| Compound | Space group | Method | Enthalpy of formation [eV per atom] |
|---|---|---|---|
| ZrTiN2 | P-6m2 | LDA | -2.1 |